Calculated properties

amorphous ZnO–MgO–Ga2O3–WO3 (67.4 mol% ZnO, 21.8 mol% MgO, 3.6 mol% Ga2O3, 7.3 mol% WO3) was studied in r2SCAN+rVV10 (remark: a learned potential made the glass), where its Cahill-Pohl minimum thermal conductivity at 300 K equals 0.98 W/(m K), its Cahill-Pohl minimum thermal conductivity at high temperature equals 1.1 W/(m K), its longitudinal speed of sound equals 5.25 km/s and its transverse speed of sound equals 2.58 km/s.

amorphous Sb19Si12Se41Te28 was studied in r2SCAN+rVV10 (remark: a learned potential made the glass; its conductivities tend to be high), where its Cahill-Pohl minimum thermal conductivity at 300 K equals 0.24 W/(m K), its Cahill-Pohl minimum thermal conductivity at high temperature equals 0.24 W/(m K), its longitudinal speed of sound equals 2.13 km/s and its transverse speed of sound equals 1.15 km/s.

amorphous Ge22As38Te40 (at.%) was studied in r2SCAN+rVV10 (remark: a learned potential made the glass; its conductivities tend to be high), where its Cahill-Pohl minimum thermal conductivity at 300 K equals 0.28 W/(m K), its Cahill-Pohl minimum thermal conductivity at high temperature equals 0.28 W/(m K), its longitudinal speed of sound equals 2.41 km/s and its transverse speed of sound equals 1.29 km/s.

amorphous Ge5Sb39Se56 (at.%) was studied in r2SCAN+rVV10 (remark: a learned potential made the glass; its conductivities tend to be high), where its Cahill-Pohl minimum thermal conductivity at 300 K equals 0.26 W/(m K), its Cahill-Pohl minimum thermal conductivity at high temperature equals 0.27 W/(m K), its longitudinal speed of sound equals 2.27 km/s and its transverse speed of sound equals 1.21 km/s.

Within r2SCAN+rVV10, amorphous Ge32Te29Se39 (at.%) (remark: a learned potential made the glass; its conductivities tend to be high) is found to have a Cahill-Pohl minimum thermal conductivity at 300 K of 0.26 W/(m K), a Cahill-Pohl minimum thermal conductivity at high temperature of 0.26 W/(m K), a longitudinal speed of sound of 2.24 km/s and a transverse speed of sound of 1.23 km/s.

amorphous Ge17Te64Se19 (at.%) was studied in r2SCAN+rVV10 (remark: a learned potential made the glass; its conductivities tend to be high), where its Cahill-Pohl minimum thermal conductivity at 300 K equals 0.24 W/(m K), its Cahill-Pohl minimum thermal conductivity at high temperature equals 0.24 W/(m K), its longitudinal speed of sound equals 2.20 km/s and its transverse speed of sound equals 1.20 km/s.

Within r2SCAN+rVV10, amorphous C0.8H0.2 (ρ = 2.340 g/cm³) (remark: a learned potential made the glass) is found to have a Cahill-Pohl minimum thermal conductivity at 300 K of 1.9 W/(m K), a Cahill-Pohl minimum thermal conductivity at high temperature of 4.1 W/(m K), a longitudinal speed of sound of 12.3 km/s and a transverse speed of sound of 7.14 km/s.

Within r2SCAN+rVV10, amorphous Hf62Ti38 oxide (remark: a learned potential made the glass) is found to have a Cahill-Pohl minimum thermal conductivity at 300 K of 1.0 W/(m K), a Cahill-Pohl minimum thermal conductivity at high temperature of 1.1 W/(m K), a longitudinal speed of sound of 5.21 km/s and a transverse speed of sound of 2.73 km/s.

amorphous Si72Al28 oxynitride with 37% N was studied in r2SCAN+rVV10 (remark: a learned potential made the glass), where its Cahill-Pohl minimum thermal conductivity at 300 K equals 1.4 W/(m K), its Cahill-Pohl minimum thermal conductivity at high temperature equals 1.8 W/(m K), its longitudinal speed of sound equals 7.85 km/s and its transverse speed of sound equals 4.57 km/s.

amorphous HfO2–La2O3 (93.6 mol% HfO2, 6.4 mol% La2O3) was studied in r2SCAN+rVV10 (remark: a learned potential made the glass), where its Cahill-Pohl minimum thermal conductivity at 300 K equals 0.88 W/(m K), its Cahill-Pohl minimum thermal conductivity at high temperature equals 0.97 W/(m K), its longitudinal speed of sound equals 4.70 km/s and its transverse speed of sound equals 2.41 km/s.

Within r2SCAN+rVV10, amorphous Ta2O5–La2O3 (84 mol% Ta2O5, 16 mol% La2O3) (remark: a learned potential made the glass) is found to have a Cahill-Pohl minimum thermal conductivity at 300 K of 0.71 W/(m K), a Cahill-Pohl minimum thermal conductivity at high temperature of 0.75 W/(m K), a longitudinal speed of sound of 3.79 km/s and a transverse speed of sound of 2.08 km/s.

Within r2SCAN+rVV10, amorphous Si0.58Al0.42O1.13N0.44 (remark: a learned potential made the glass) is found to have a Cahill-Pohl minimum thermal conductivity at 300 K of 1.4 W/(m K), a Cahill-Pohl minimum thermal conductivity at high temperature of 1.8 W/(m K), a longitudinal speed of sound of 7.79 km/s and a transverse speed of sound of 4.43 km/s.

amorphous TiO2–SiO2–GeO2–La2O3 (72.2 mol% TiO2, 15.5 mol% SiO2, 9.3 mol% GeO2, 3.1 mol% La2O3) was studied in r2SCAN+rVV10 (remark: a learned potential made the glass), where its Cahill-Pohl minimum thermal conductivity at 300 K equals 1.1 W/(m K), its Cahill-Pohl minimum thermal conductivity at high temperature equals 1.2 W/(m K), its longitudinal speed of sound equals 5.66 km/s and its transverse speed of sound equals 3.00 km/s.

amorphous Sb51Si13Te36 was studied in r2SCAN+rVV10 (remark: a learned potential made the glass; its conductivities tend to be high), where its Cahill-Pohl minimum thermal conductivity at 300 K equals 0.27 W/(m K), its Cahill-Pohl minimum thermal conductivity at high temperature equals 0.27 W/(m K), its longitudinal speed of sound equals 2.41 km/s and its transverse speed of sound equals 1.33 km/s.

Within r2SCAN+rVV10, amorphous PbO–WO3–TeO2 (46 mol% PbO, 40 mol% WO3, 14 mol% TeO2) (remark: a learned potential made the glass; the cells have voids) is found to have a Cahill-Pohl minimum thermal conductivity at 300 K of 0.42 W/(m K), a Cahill-Pohl minimum thermal conductivity at high temperature of 0.43 W/(m K), a longitudinal speed of sound of 2.47 km/s and a transverse speed of sound of 1.33 km/s.

amorphous Ta2O5–Nb2O5–La2O3 (62 mol% Ta2O5, 24 mol% Nb2O5, 14 mol% La2O3) was studied in r2SCAN+rVV10 (remark: a learned potential made the glass), where its Cahill-Pohl minimum thermal conductivity at 300 K equals 0.75 W/(m K), its Cahill-Pohl minimum thermal conductivity at high temperature equals 0.81 W/(m K), its longitudinal speed of sound equals 4.11 km/s and its transverse speed of sound equals 2.20 km/s.

Within r2SCAN+rVV10, amorphous Sb32Se63S5 (at.%) (remark: a learned potential made the glass; its conductivities tend to be high) is found to have a Cahill-Pohl minimum thermal conductivity at 300 K of 0.28 W/(m K), a Cahill-Pohl minimum thermal conductivity at high temperature of 0.28 W/(m K), a longitudinal speed of sound of 2.33 km/s and a transverse speed of sound of 1.26 km/s.

amorphous In2O3–SnO2–SiO2 (25 mol% In2O3, 42.5 mol% SnO2, 32.5 mol% SiO2) was studied in r2SCAN+rVV10 (remark: a learned potential made the glass), where its Cahill-Pohl minimum thermal conductivity at 300 K equals 0.95 W/(m K), its Cahill-Pohl minimum thermal conductivity at high temperature equals 1.1 W/(m K), its longitudinal speed of sound equals 5.21 km/s and its transverse speed of sound equals 2.66 km/s.

amorphous Ta2O5-Nb2O5 (molar ratio 56:44) was studied in r2SCAN+rVV10 (remark: a learned potential made the glass), where its Cahill-Pohl minimum thermal conductivity at 300 K equals 0.75 W/(m K), its Cahill-Pohl minimum thermal conductivity at high temperature equals 0.80 W/(m K), its longitudinal speed of sound equals 4.04 km/s and its transverse speed of sound equals 2.31 km/s.

amorphous Ti79Ta21 oxide was studied in r2SCAN+rVV10 (remark: a learned potential made the glass), where its Cahill-Pohl minimum thermal conductivity at 300 K equals 1.1 W/(m K), its Cahill-Pohl minimum thermal conductivity at high temperature equals 1.3 W/(m K), its longitudinal speed of sound equals 5.70 km/s and its transverse speed of sound equals 3.00 km/s.

amorphous Si64N26C10 at 2.445 g/cm³ was studied in r2SCAN+rVV10 (remark: a learned potential made the glass), where its Cahill-Pohl minimum thermal conductivity at 300 K equals 1.3 W/(m K), its Cahill-Pohl minimum thermal conductivity at high temperature equals 1.7 W/(m K), its longitudinal speed of sound equals 8.37 km/s and its transverse speed of sound equals 5.16 km/s.

amorphous Al0.63Si0.32B0.05O0.95N0.47 was studied in r2SCAN+rVV10 (remark: a learned potential made the glass), where its Cahill-Pohl minimum thermal conductivity at 300 K equals 1.4 W/(m K), its Cahill-Pohl minimum thermal conductivity at high temperature equals 1.9 W/(m K), its longitudinal speed of sound equals 8.08 km/s and its transverse speed of sound equals 4.57 km/s.

amorphous SnO2–SiO2–ZnO (70 mol% SnO2, 16 mol% SiO2, 14 mol% ZnO) was studied in r2SCAN+rVV10 (remark: a learned potential made the glass), where its Cahill-Pohl minimum thermal conductivity at 300 K equals 0.97 W/(m K), its Cahill-Pohl minimum thermal conductivity at high temperature equals 1.1 W/(m K), its longitudinal speed of sound equals 5.27 km/s and its transverse speed of sound equals 2.73 km/s.

Within r2SCAN+rVV10, amorphous Hf70La23Y7 oxynitride with 43% N (remark: a learned potential made the glass) is found to have a Cahill-Pohl minimum thermal conductivity at 300 K of 0.79 W/(m K), a Cahill-Pohl minimum thermal conductivity at high temperature of 0.86 W/(m K), a longitudinal speed of sound of 4.52 km/s and a transverse speed of sound of 2.33 km/s.

amorphous ZrO2–MgO (60 mol% ZrO2, 40 mol% MgO) was studied in r2SCAN+rVV10 (remark: a learned potential made the glass), where its Cahill-Pohl minimum thermal conductivity at 300 K equals 1.2 W/(m K), its Cahill-Pohl minimum thermal conductivity at high temperature equals 1.4 W/(m K), its longitudinal speed of sound equals 6.36 km/s and its transverse speed of sound equals 3.32 km/s.

Within r2SCAN+rVV10, amorphous Ge13Sb32Te55 (at.%) (remark: a learned potential made the glass; its conductivities tend to be high) is found to have a Cahill-Pohl minimum thermal conductivity at 300 K of 0.24 W/(m K), a Cahill-Pohl minimum thermal conductivity at high temperature of 0.25 W/(m K), a longitudinal speed of sound of 2.27 km/s and a transverse speed of sound of 1.20 km/s.

Within r2SCAN+rVV10, amorphous Al75Hf10Zr10Si5 oxide (remark: a learned potential made the glass) is found to have a Cahill-Pohl minimum thermal conductivity at 300 K of 1.3 W/(m K), a Cahill-Pohl minimum thermal conductivity at high temperature of 1.6 W/(m K), a longitudinal speed of sound of 6.90 km/s and a transverse speed of sound of 3.72 km/s.

Within r2SCAN+rVV10, amorphous Hf0.91Sc0.09O1.76N0.13 (remark: a learned potential made the glass) is found to have a Cahill-Pohl minimum thermal conductivity at 300 K of 0.93 W/(m K), a Cahill-Pohl minimum thermal conductivity at high temperature of 1.0 W/(m K), a longitudinal speed of sound of 4.81 km/s and a transverse speed of sound of 2.55 km/s.

Within r2SCAN+rVV10, amorphous ZrO2–Sc2O3 (96.9 mol% ZrO2, 3.1 mol% Sc2O3) (remark: a learned potential made the glass) is found to have a Cahill-Pohl minimum thermal conductivity at 300 K of 1.1 W/(m K), a Cahill-Pohl minimum thermal conductivity at high temperature of 1.3 W/(m K), a longitudinal speed of sound of 6.00 km/s and a transverse speed of sound of 3.09 km/s.

amorphous Si5P15Te50S30 (at.%) was studied in r2SCAN+rVV10 (remark: a learned potential made the glass; the alloy has partly unmixed; its conductivities tend to be high), where its Cahill-Pohl minimum thermal conductivity at 300 K equals 0.26 W/(m K), its Cahill-Pohl minimum thermal conductivity at high temperature equals 0.27 W/(m K), its longitudinal speed of sound equals 2.29 km/s and its transverse speed of sound equals 1.25 km/s.

Within r2SCAN+rVV10, amorphous N9Si91 (ρ = 2.351 g/cm³) (remark: a learned potential made the glass) is found to have a Cahill-Pohl minimum thermal conductivity at 300 K of 1.1 W/(m K), a Cahill-Pohl minimum thermal conductivity at high temperature of 1.3 W/(m K), a longitudinal speed of sound of 7.78 km/s and a transverse speed of sound of 4.52 km/s.

amorphous As49Te51 was studied in r2SCAN+rVV10 (remark: a learned potential made the glass; its conductivities tend to be high), where its Cahill-Pohl minimum thermal conductivity at 300 K equals 0.25 W/(m K), its Cahill-Pohl minimum thermal conductivity at high temperature equals 0.26 W/(m K), its longitudinal speed of sound equals 2.21 km/s and its transverse speed of sound equals 1.19 km/s.